| compound | symmetry | method | net moment [μB per atom] | experiment |
|---|---|---|---|---|
| Yb5Si4 | Pnma | r²SCAN | 0.22 | - |
| NaCuCrS3 | P21/m | r²SCAN | 0.39 | - |
| triclinic MgV6O5F19 | P1 | r2SCAN+U+rVV10 | 0.00 | - |
| Sr4MnAs4 | P42/nmc | r2SCAN+rVV10 | 0.33 | - |
| dhcp FeH | - | r²SCAN | 1.29 | FeH (ε' (double hcp), P63/mmc): saturation moment per atom = 1.1 μB (0 K, approximate, x about 1) |
| orthorhombic Ac3NpN4 | Pmn2_1 | r²SCAN | 0.00 | - |
| triclinic Rb2CaPu3O12 | P-1 | r2SCAN+U | 0.11 | - |
| tetragonal EuCu4P3 | P4/mmm | r²SCAN | 0.83 | - |